gas-phase reaction MoOCl4 + CH3SH → MoO(CH3S)Cl3 + HCl by transition-state theory with Eckart tunneling on r²SCAN-D4//ωB97X-D3(BJ) (remark: the same calculation in ωB97M-V missed its lab check on rates) => log10 of the bimolecular rate constant in cm³/(molecule·s) at 100 °C (high-pressure limit) -15.2, log10 of the bimolecular rate constant in cm³/(molecule·s) at 200 °C (high-pressure limit) -15.0, log10 of the bimolecular rate constant in cm³/(molecule·s) at 300 °C (high-pressure limit) -14.9, log10 of the bimolecular rate constant in cm³/(molecule·s) at 400 °C (high-pressure limit) -14.7